DFT results

ε-Ag3Sn [Pmmn], (100) surface, 4.8 Å film; PBE; work function Φ: 4.25 eV